monoclinic AgCo5Sn2 (space group Pm, #6) / DFT-LDA / density 10.35 g/cm³ / mean distance to the nearest neighbour 2.507 Å / lattice constant a 4.587 Å / lattice constant b 4.220 Å / lattice constant c 5.303 Å / β of the conventional cell 90.89 °
orthorhombic Nb2O5 (space group Pbam, #55) / DFT-LDA (remark: doubtful: it includes the strain energy of another functional's geometry) / energy relative to the Cmmm structure 80.47 meV/atom
hexagonal Ni6Ge2P (space group P-62m, #189), at 6 gigapascals / GGA-PBEsol / lattice constant a 6.059 Å / lattice constant c 3.126 Å / density 8.829 g/cm³ / mean distance to the nearest neighbour 2.262 Å / shortest distance from Ni to its first shell of neighbours 2.188 Å / longest distance from Ni to its first shell of neighbours 2.694 Å
wurtzite ZnO (space group P63mc, #186) / AM05 / calculated band gap 0.85 eV; vs measured: band gap 3.37 eV (wurtzite, bulk)